Simulation summary

GaNbO4 (space group Cmmm)
functional: DFT-PBE
hole mass (harmonic mean over directions): 1.853 m_e

CuGaAsCl (space group I2₁2₁2₁, no. 24)
functional: DFT-PBE
remark: doubtful: the gap is so narrow that the bands may be inverted
hole mass (harmonic mean over directions): 0.992 m_e

Li2TaNbO6 (space group P4/m)
functional: DFT-PBE
remark: doubtful
hole mass (harmonic mean over directions): 1.796 m_e

TiSi₂GeO₈ (space group P1̄, no. 2), at 12 GPa
functional: DFT (r2SCAN)
hole mass (harmonic mean over directions): 1.418 m_e